Computed values

* one Ag atom on free-standing pristine monolayer 1T-ZrS2: HSE06+rVV10 on r2SCAN+rVV10 geometries (remark: the same calculation in r2SCAN+rVV10 missed its lab check) −ΔE_ads at the most stable site, relative to the free atom 1.56 eV
* one yttrium atom on an unsupported 1H-WS2 monolayer with two neighbouring sulfur vacancies on the upper side: HSE06+rVV10 on r2SCAN+rVV10 geometries (remark: the same calculation in r2SCAN+rVV10 missed its lab check) −ΔE_ads at the most stable site, relative to the free atom 5.78 eV, saddle-point energy for passing through, measured from the free-atom limit 0.18 eV, energy at the global minimum site vs. adatom on the pristine sheet -3.94 eV, saddle-point energy for permeation through the sheet, relative to an adatom on the pristine sheet 2.02 eV
* one indium atom on an unsupported 1H-phase MoTe2 monolayer with one tellurium vacancy on the upper side: rev-vdW-DF2 on r2SCAN+rVV10 geometries (remark: the same calculation in r2SCAN+rVV10 missed its lab check) −ΔE_ads at the most stable site, relative to the free atom 2.36 eV, saddle-point energy for passing through, measured from the free-atom limit 1.13 eV, energy at the global minimum site vs. adatom on the pristine sheet -1.21 eV, saddle-point energy for permeation through the sheet, relative to an adatom on the pristine sheet 2.28 eV
* one titanium atom on an unsupported 1H-WS2 monolayer with two neighbouring sulfur vacancies on the upper side: r2SCAN+rVV10 (remark: this method missed its lab check) −ΔE_ads at the most stable site, relative to the free atom 4.99 eV, saddle-point energy for passing through, measured from the free-atom limit -0.98 eV, energy relative to bulk Ti at its deepest site -0.12 eV, energy change on moving one Ti atom from the bulk to the transition state for crossing the sheet 3.89 eV, energy at the global minimum site vs. adatom on the pristine sheet -3.12 eV, saddle-point energy for permeation through the sheet, relative to an adatom on the pristine sheet 0.89 eV
* copper [Fm-3m, no. 225], pair of substitutional magnesium (replacing copper) and interstitial carbon atoms, 4.04 Å pair in a 108-site cell, 1 host atom common to both first shells, C–Cu coordination number 6: PBEsol on rescaled r2SCAN geometries (remark: not checked against measurements) pair binding energy (positive when binding is favorable) 0.007 eV
* single Li atom on freestanding 1H-phase MoS2 monolayer with two S vacancies on opposite faces at nearest sites: RPBE on r2SCAN+rVV10 geometries (remark: the same calculation in r2SCAN+rVV10 missed its lab check) −ΔE_ads at the most stable site, relative to the free atom 2.21 eV, energy at the global minimum site vs. adatom on the pristine sheet -0.80 eV
* one Re atom on free-standing graphene with a six-atom hole (one ring) whose 6 rim atoms are replaced by O: rev-vdW-DF2 on r2SCAN+rVV10 geometries (remark: the same calculation in r2SCAN+rVV10 missed its lab check; a second code binds it more weakly; a lower state that displaces an atom of the sheet isn't counted) −ΔE_ads at the most stable site, relative to the free atom 2.17 eV
* one Nb atom on free-standing monolayer 1H-MoS2 with a vacancy of one Mo and all its six S neighbours: RPBE on r2SCAN+rVV10 geometries (remark: the same calculation in r2SCAN+rVV10 missed its lab check; includes a lasting relaxation of the sheet; the empty opening is metastable) −ΔE_ads at the most stable site, relative to the free atom 8.16 eV, saddle-point energy for passing through, measured from the free-atom limit -7.41 eV, energy at the global minimum site vs. adatom on the pristine sheet -6.00 eV, saddle-point energy for permeation through the sheet, relative to an adatom on the pristine sheet -5.25 eV
* pristine free-standing h-BN monolayer with one Si atom on its surface: rev-vdW-DF2 on r2SCAN+rVV10 geometries (remark: barely checked against measurements) energy required to remove the atom from its most stable site to the free-atom state 0.77 eV
* single Hf atom on freestanding 1H-phase WS2 monolayer with two S vacancies on opposite faces at nearest sites: RPBE on r2SCAN+rVV10 geometries (remark: the same calculation in r2SCAN+rVV10 missed its lab check) −ΔE_ads at the most stable site, relative to the free atom 4.72 eV, saddle-point energy for passing through, measured from the free-atom limit 0.78 eV, energy at the global minimum site vs. adatom on the pristine sheet -3.39 eV, saddle-point energy for permeation through the sheet, relative to an adatom on the pristine sheet 2.11 eV
* one Li atom on free-standing graphene with a six-atom hole (one ring) whose 6 rim atoms are replaced by N: RPBE on r2SCAN+rVV10 geometries (remark: the same calculation in r2SCAN+rVV10 missed its lab check) −ΔE_ads at the most stable site, relative to the free atom 4.31 eV, energy at the global minimum site vs. adatom on the pristine sheet -3.28 eV
* K single atom on pristine 1T-phase HfS2 monolayer, free-standing: HSE06+rVV10 on r2SCAN+rVV10 geometries (remark: the same calculation in r2SCAN+rVV10 missed its lab check) −ΔE_ads at the most stable site, relative to the free atom 2.66 eV